## gaseous HCS, name: thioformyl radical
binary-encounter-Bethe (BEB) theory on G0W0 levels//ωB97X-D3(BJ) results
remark: not checked against measurements
electron-impact TICS at 10 eV: 0.154 Å²
electron-impact TICS at 12 eV: 0.397 Å²
electron-impact TICS at 15 eV: 1.21 Å²
electron-impact TICS at 20 eV: 2.62 Å²
electron-impact TICS at 30 eV: 4.52 Å²
electron-impact TICS at 50 eV: 5.88 Å²

## gaseous TiPh(OMe)3, name: trimethoxo(phenyl)titanium
binary-encounter-Bethe (BEB) theory on Hartree-Fock orbitals with an ωB97M-V threshold results
remark: not checked against measurements
electron-impact TICS at 10 eV: 0.633 Å²
electron-impact TICS at 12 eV: 1.56 Å²
electron-impact TICS at 15 eV: 4.08 Å²
electron-impact TICS at 20 eV: 9.52 Å²
electron-impact TICS at 30 eV: 18.4 Å²
electron-impact TICS at 50 eV: 26.2 Å²

## gaseous SH(NMe2), name: (dimethylamido)hydridosulfur
binary-encounter-Bethe (BEB) theory on Hartree-Fock orbitals with an ωB97M-V threshold results
remark: not checked against measurements
electron-impact TICS at 10 eV: 0.154 Å²

## gaseous GaMe2(vinyl), name: dimethyl(vinyl)gallium
binary-encounter-Bethe (BEB) theory on Hartree-Fock orbitals with an ωB97M-V threshold results
remark: not checked against measurements
electron-impact TICS at 10 eV: 0.106 Å²
electron-impact TICS at 12 eV: 0.949 Å²
electron-impact TICS at 15 eV: 2.30 Å²

## gaseous PtMe3(NH2), name: amidotrimethylplatinum
binary-encounter-Bethe (BEB) theory on G0W0 levels//ωB97X-D3(BJ) results
remark: not checked against measurements
electron-impact TICS at 10 eV: 0.484 Å²
electron-impact TICS at 12 eV: 1.58 Å²
electron-impact TICS at 15 eV: 3.99 Å²
electron-impact TICS at 20 eV: 8.75 Å²
electron-impact TICS at 30 eV: 15.1 Å²
electron-impact TICS at 50 eV: 19.9 Å²

## gaseous PH2(OSiMe3), name: (trimethylsiloxy)phosphine
binary-encounter-Bethe (BEB) theory on G0W0 levels//ωB97X-D3(BJ) results
remark: not checked against measurements
electron-impact TICS at 10 eV: 0.0643 Å²
electron-impact TICS at 12 eV: 0.633 Å²
electron-impact TICS at 15 eV: 2.38 Å²
electron-impact TICS at 20 eV: 6.79 Å²
electron-impact TICS at 30 eV: 13.0 Å²
electron-impact TICS at 50 eV: 17.7 Å²

## gaseous YH(NMe2)2, name: bis(dimethylamido)hydridoyttrium
binary-encounter-Bethe (BEB) theory on G0W0 levels//ωB97X-D3(BJ) results
remark: not checked against measurements
electron-impact TICS at 10 eV: 1.03 Å²
electron-impact TICS at 12 eV: 2.55 Å²
electron-impact TICS at 15 eV: 5.13 Å²
electron-impact TICS at 20 eV: 10.3 Å²
electron-impact TICS at 30 eV: 17.2 Å²
electron-impact TICS at 50 eV: 22.5 Å²

## gaseous Si(CH2Ph)Cl3, name: (benzyl)trichlorosilane
binary-encounter-Bethe (BEB) theory on G0W0 levels//ωB97X-D3(BJ) results
remark: not checked against measurements
electron-impact TICS at 10 eV: 0.276 Å²
electron-impact TICS at 12 eV: 1.02 Å²
electron-impact TICS at 15 eV: 4.24 Å²
electron-impact TICS at 20 eV: 11.0 Å²
electron-impact TICS at 30 eV: 20.5 Å²
electron-impact TICS at 50 eV: 28.1 Å²

## gaseous AsMe2(OSiMe3), name: dimethyl(trimethylsiloxy)arsine
binary-encounter-Bethe (BEB) theory on Hartree-Fock orbitals with an ωB97M-V threshold results
remark: not checked against measurements
electron-impact TICS at 10 eV: 0.299 Å²
electron-impact TICS at 12 eV: 0.892 Å²
electron-impact TICS at 15 eV: 2.56 Å²
electron-impact TICS at 20 eV: 7.73 Å²
electron-impact TICS at 30 eV: 15.2 Å²
electron-impact TICS at 50 eV: 21.2 Å²

## gaseous SiF2(SH), name: difluoro(sulfanyl)silicon
binary-encounter-Bethe (BEB) theory on G0W0 levels//ωB97X-D3(BJ) results
remark: not checked against measurements
electron-impact TICS at 10 eV: 0.0424 Å²
electron-impact TICS at 12 eV: 0.341 Å²
electron-impact TICS at 15 eV: 1.07 Å²
electron-impact TICS at 20 eV: 2.76 Å²
electron-impact TICS at 30 eV: 5.54 Å²
electron-impact TICS at 50 eV: 7.95 Å²

## gaseous Sb2, name: diantimony
binary-encounter-Bethe (BEB) theory on G0W0 levels//ωB97X-D3(BJ) results
remark: not checked against measurements
electron-impact TICS at 10 eV: 1.23 Å²
electron-impact TICS at 12 eV: 3.11 Å²
electron-impact TICS at 15 eV: 5.39 Å²
electron-impact TICS at 20 eV: 8.13 Å²
electron-impact TICS at 30 eV: 10.7 Å²
electron-impact TICS at 50 eV: 11.3 Å²

## gaseous Ru(C4H6)(CO)3, name: (butadiene)tricarbonylruthenium
binary-encounter-Bethe (BEB) theory on G0W0 levels//ωB97X-D3(BJ) results
remark: not checked against measurements
electron-impact TICS at 10 eV: 0.513 Å²
electron-impact TICS at 12 eV: 1.73 Å²
electron-impact TICS at 15 eV: 3.87 Å²
electron-impact TICS at 20 eV: 8.87 Å²
electron-impact TICS at 30 eV: 16.8 Å²
electron-impact TICS at 50 eV: 23.5 Å²

## gaseous VBr4, name: vanadium tetrabromide
binary-encounter-Bethe (BEB) theory on Hartree-Fock orbitals with an ωB97M-V threshold results
remark: not checked against measurements; its ionization threshold is unsure
electron-impact TICS at 10 eV: 0.0209 Å²
electron-impact TICS at 12 eV: 0.290 Å²
electron-impact TICS at 15 eV: 2.68 Å²

## gaseous SiCl2I2, name: dichlorodiiodosilane
binary-encounter-Bethe (BEB) theory on G0W0 levels//ωB97X-D3(BJ) results
remark: not checked against measurements
electron-impact TICS at 10 eV: 0.00246 Å²
electron-impact TICS at 12 eV: 1.22 Å²
electron-impact TICS at 15 eV: 4.44 Å²
electron-impact TICS at 20 eV: 9.65 Å²
electron-impact TICS at 30 eV: 15.9 Å²
electron-impact TICS at 50 eV: 19.9 Å²

## gaseous WCl5(OH2), name: aquapentachlorotungsten
binary-encounter-Bethe (BEB) theory on G0W0 levels//ωB97X-D3(BJ) results
remark: not checked against measurements
electron-impact TICS at 10 eV: 0.117 Å²
electron-impact TICS at 12 eV: 0.742 Å²
electron-impact TICS at 15 eV: 3.98 Å²
electron-impact TICS at 20 eV: 10.1 Å²
electron-impact TICS at 30 eV: 18.0 Å²
electron-impact TICS at 50 eV: 24.0 Å²

## gaseous MoH5, name: molybdenum pentahydride
binary-encounter-Bethe (BEB) theory on G0W0 levels//ωB97X-D3(BJ) results
remark: not checked against measurements
electron-impact TICS at 10 eV: 0.0604 Å²
electron-impact TICS at 12 eV: 0.408 Å²
electron-impact TICS at 15 eV: 1.92 Å²
electron-impact TICS at 20 eV: 4.16 Å²
electron-impact TICS at 30 eV: 6.67 Å²
electron-impact TICS at 50 eV: 8.19 Å²

## gaseous Si(SH)2, name: bis(sulfanyl)silicon
binary-encounter-Bethe (BEB) theory on G0W0 levels//ωB97X-D3(BJ) results
remark: not checked against measurements
electron-impact TICS at 10 eV: 0.205 Å²
electron-impact TICS at 12 eV: 1.18 Å²
electron-impact TICS at 15 eV: 3.21 Å²
electron-impact TICS at 20 eV: 6.36 Å²
electron-impact TICS at 30 eV: 10.1 Å²
electron-impact TICS at 50 eV: 12.3 Å²

## gaseous BMe3(thf), name: trimethyl(tetrahydrofuran)boron
binary-encounter-Bethe (BEB) theory on Hartree-Fock orbitals with an ωB97M-V threshold results
remark: not checked against measurements
electron-impact TICS at 10 eV: 0.0839 Å²
electron-impact TICS at 12 eV: 0.513 Å²
electron-impact TICS at 15 eV: 2.17 Å²
electron-impact TICS at 20 eV: 6.92 Å²
electron-impact TICS at 30 eV: 14.3 Å²
electron-impact TICS at 50 eV: 20.6 Å²

## gaseous Se(NMe2)2, name: bis(dimethylamido)selenium
binary-encounter-Bethe (BEB) theory on G0W0 levels//ωB97X-D3(BJ) results
remark: not checked against measurements
electron-impact TICS at 10 eV: 0.736 Å²
electron-impact TICS at 12 eV: 1.85 Å²
electron-impact TICS at 15 eV: 3.99 Å²
electron-impact TICS at 20 eV: 8.75 Å²
electron-impact TICS at 30 eV: 15.5 Å²
electron-impact TICS at 50 eV: 20.8 Å²

## gaseous Zn(OSiMe3), name: (trimethylsiloxo)zinc
binary-encounter-Bethe (BEB) theory on G0W0 levels//ωB97X-D3(BJ) results
remark: not checked against measurements
electron-impact TICS at 10 eV: 0.151 Å²
electron-impact TICS at 12 eV: 0.844 Å²
electron-impact TICS at 15 eV: 2.74 Å²
electron-impact TICS at 20 eV: 6.76 Å²
electron-impact TICS at 30 eV: 12.4 Å²
electron-impact TICS at 50 eV: 16.9 Å²